{"compound": "gas-phase reaction SiH(CH₃)₃ + CH₃CH₂OH → Si(CH₃)₃(OCH₂CH₃) + H₂", "method": "PW6B95-D3(BJ)//ωB97X-D3(BJ)", "remark": "the same calculation in ωB97M-V missed its lab check on activation energies", "ΔH‡ (298 K, singlet path, vs. separated reactants) [kJ mol⁻¹]": 139.9}
{"compound": "cubic scandium(III) oxide", "system": "oxygen-site fluorine paired with hydrogen in an interstitial position, defect charge 0, C1 point symmetry", "method": "HSE06 at r2SCAN's lattice", "smallest bond length r(H–Sc) at the defect centre (80-site cell, one-point Brillouin-zone sampling) [angstrom]": 1.953, "average F–Sc bond length (2 bonds of the defect F, 80-site supercell, single k-point) [angstrom]": 2.183}
{"compound": "polar o-Hf₀.₅Zr₀.₅O₂ with 3.12% of the cations replaced by Zn and 1.56% of the O sites left vacant as compensation", "system": "(111) film, +2% biaxial strain, Zr₁₆Hf₁₅ZnO₆₃ SQS cell, homogeneous polarization switching via Pbcm with O crossing the cation planes", "method": "r2SCAN+rVV10", "remark": "not checked against measurements", "ferroelectric switching energy barrier [meV per formula unit]": 154.2, "energy of the switched state referenced to the as-built state, dopants staying on the same sites [meV per formula unit]": -1.7, "Ps = ΔP/2 along the c axis [μC/cm²]": 70.3, "out-of-plane spontaneous polarization [μC/cm²]": 40.0}
{"compound": "bixbyite yttrium(III) oxide", "system": "cobalt in an interstitial position", "method": "DD-RSH-CAM", "remark": "a lower state may be missing; less sure for a partly filled d or f shell; the carriers may be the host's own; a charge may not be stable; the host's gap may be too wide; this method missed its lab check", "(3-/1-) CTL above the VBM [eV]": 6.73, "(3-/1-) CTL below the CBM [eV]": 0.35}
{"compound": "amorphous In-Ga-O with In:Ga = 2:1", "system": "O atom (bonded to 3 In and 1 Ga; 3.61 Å from the defect) at interstitial H (charge -1; as H on metal; nearest metals In at 1.7 Å, Ga at 2.6 Å, In at 2.8 Å, In at 3.0 Å and In at 3.4 Å)", "method": "HSE06 on r2SCAN geometries", "remark": "such values missed their lab check; a learned potential made the glass; usually not the lowest form at this charge; includes a lasting rearrangement of the glass", "¹⁷O QCC (C_Q) [MHz]": 4.11}
{"compound": "one HCl molecule on free-standing monolayer h-BN with a triangular 16-atom hole (ten B and six N) whose 12 rim atoms are replaced by O", "system": "relaxed defect has inequivalent sides, one taken as the top", "method": "HSE06-D3(BJ) on r2SCAN+rVV10 geometries", "remark": "r2SCAN+rVV10 missed its lab check on the few such cases measured; partly strain, at r2SCAN+rVV10's lattice constant; only a gas that has settled in a well meets a barrier", "energy of the penetration transition state with respect to the free gas [eV]": -0.215}
{"compound": "elementary step SiH₃Cl* → SiH₃* + Cl* on Mo₃Si(110) (Si termination) with CO pre-adsorbed at 3.0 per nm²", "system": "supercell area of 1.35 nm²", "method": "r2SCAN+rVV10//rev-vdW-DF2", "remark": "the same calculation in rev-vdW-DF2 missed its lab check on clean surfaces' barriers", "barrier height from the adsorbed reactant to the transition state [eV]": 0.24, "reverse activation barrier from the separately adsorbed products [eV]": 0.24, "transition-state energy relative to the gas-phase reactant [eV]": -1.40, "transition-state energy relative to that on the clean surface, both referenced to the gas phase [eV]": 0.06}
{"compound": "vapor-phase oxidative addition (OA) step CoCl₂ + SiH₂Cl₂ → Co(SiH₂Cl)Cl₃", "method": "transition-state theory with Eckart tunneling on r2SCAN-D4//ωB97X-D3(BJ)", "remark": "the same calculation in ωB97M-V missed its lab check on rates; needs a change of spin, so may be far slower; may be far slower at low pressure; a path in another spin may be far faster", "log10 of the rate constant in cm³ molecule⁻¹ s⁻¹ (100 °C, sextet path, high-pressure limit)": -55.7, "log10 of the rate constant in cm³ molecule⁻¹ s⁻¹ (200 °C, sextet path, high-pressure limit)": -46.7, "log10 of the rate constant in cm³ molecule⁻¹ s⁻¹ (300 °C, sextet path, high-pressure limit)": -40.8, "log10 of the rate constant in cm³ molecule⁻¹ s⁻¹ (400 °C, sextet path, high-pressure limit)": -36.6}